[Boltzmann equation in r2SCAN] MnAc₂O₅ (space group Pnma), temperature: 500 (remark: without scattering by spins): isotropic average of the lattice thermal conductivity tensor at 500 K (Boltzmann transport, r2SCAN meta-GGA) = 1.35 W/mK, lattice thermal conductivity along the least conductive direction at 500 K (BTE, r2SCAN) = 1.00 W/mK, κ_L,max/κ_L,min at 500 K (r2SCAN, BTE) = 1.82